When the first transition state in aqueous cleavage of the Si-N bond of Si(NH<sub>2</sub>)<sub>2</sub>(OH)-NHSiH<sub>3</sub> (cluster model of silicon nitride) by F⁻ (4 further explicit waters, etchant at 1 mol/L, associative path; at this point: Si-F forms) is calculated with B3LYP-D4/C-PCM, the interatomic distance r(Si-N) for the bond to the departing group is 1.724 Å, the magnitude of the imaginary vibrational frequency is 114 cm^-1, the silicon–fluorine separation along the forming bond is 2.437 Å and the angle of the bond being formed to the leaving-group bond is 79 degrees. When an ordered monolayer of the phosphonic acid C18H39O3P (R-PO(OH)2 → RPO3* + H2, R = octadecyl) on bare Au(111) substrate (packing density 3.92 molecules/nm², 2 per supercell) is calculated with optB88-vdW on rev-vdW-DF2 geometries (remark: not checked against measurements; noisy by about 0.05 eV; without the herringbone reconstruction), the bare-surface work function Φ<sub>0</sub> is 5.51 eV. When the removal of one surface atom as Si(g) on N/Si(100), coverage 6.8 N nm⁻², adsorbed on the clean p(2×2) buckled-dimer reconstruction (surface area of 1.18 nm² per cell) is calculated with rev-vdW-DF2//r2SCAN+rVV10 (remark: not checked against measurements; a rebuilt layer, which a real surface needn't reach; an upper bound), the removal energy at the easiest site found, with any ligands taken from the surface is 4.82 eV. When Sr on Al's site in ScAl7N8 (Cm) (an ordered alloy, on the 2a site with 4 N neighbours at a mean 1.91 Å) is calculated with HSE06 (remark: the host's gap may be too narrow; not checked against measurements), the trap level E<sub>t</sub> − E<sub>v</sub> (0/-) is 1.29 eV and the trap depth E<sub>c</sub> − E<sub>t</sub> (0/-) is 4.06 eV. When the ligand transfer F* + AlCl(CH3)2 → Cl* + AlF(CH3)2, which hands Cl to the added Zr atom (originally bonded to 6 F; already with 1 Cl in place of as many F) on β-ZrF4(100) with one added ZrF4 unit (1.54 nm² cell) is calculated with r2SCAN+rVV10 (remark: this method missed its lab check on barriers; a lower path may exist), the E<sub>a</sub> from the adsorbed state is 0.95 eV, the transition state energy with respect to the separated reactants is -0.67 eV and the reverse activation barrier relative to the adsorbed products is 0.74 eV. We ran HSE06 on tellurium substituting for oxygen (Te<sub>O</sub>) in c-diindium trioxide (net spin moment: 1 μB for charge +5, 0 μB for charge +4) (remark: one charge is never the lowest (negative U); it has rearranged away from the named sites; an unsure charge correction; such values missed their lab check) and found that its Franck–Condon relaxation energy in charge state +5 after a vertical transition from charge state +4 is 0.86 eV, its Huang–Rhys factor in charge state +5, starting from the geometry of charge state +4 is 28, its effective mode energy in charge state +5, one-dimensional +5/+4 configuration coordinate is 26 meV, its Franck–Condon relaxation energy in charge state +4 after a vertical transition from charge state +5 is 0.97 eV, its Huang–Rhys factor in charge state +4, starting from the geometry of charge state +5 is 29 and its effective mode energy in charge state +4, one-dimensional +5/+4 configuration coordinate is 28 meV. We ran PBEsol ΔSCF on r2SCAN+rVV10 geometries on a Cl atom (bonded to Zr, and to Cu of the surface; one of 4 alike) of intact adsorbed ZrCl4 on adsorbate-free Cu(100) (areal coverage of 0.99 per square nanometer) (remark: not checked against measurements) and found that its ΔBE(Cl 2p3/2) vs. Cl bonded to Zr in ZrCl<sub>4</sub>(g) (adsorbate-free surface work function Φ added) is -2.69 eV. When the band of the umbrella of CH3 bonded to Al (one mode per cell) at the reacting site after the step AlHMe2 → AlMe2* + H* on adsorbate-free Mo(110) (in-plane cell area of 1.1 nm²) is calculated with r2SCAN+rVV10 (remark: such values missed their lab check in r2SCAN+rVV10; the product may have lower forms), the band position (harmonic approximation) is 1187 cm^-1 and the harmonic frequency ω of the deuterated analog (D for H) is 928 cm^-1.